Calculated properties

r2SCAN on HSE06 geometries predicts that As on Si's site next to B on Si's site in α-quartz SiO2 (P3221) (charge +1, spin 1/2, about C1 symmetry, nucleus: O with 2 Si at 1.61 to 1.63 Å, 4.72 Å from the atom with the most spin) (remark: HSE06, which gave the structure, may spread the hole too far) has a ¹⁷O CQ of -5.33 MHz and an atomic spin population (Voronoi partitioning) of 0.016 electrons. HSE06 gives a Sn dopant on a Hf site next to a vacant O site in m-hafnium oxide (charge +1, spin 1/2, on the O site with 3 Hf at a mean 2.08 Å, about C1 symmetry, nucleus: O with 3 Hf at 2.06 to 2.09 Å, 3.54 Å from the atom with the most spin) (remark: this charge is never the stable one; the sign means little, as η is near 1) a ¹⁷O CQ of 0.85 MHz and an electric field gradient asymmetry parameter of 0.96.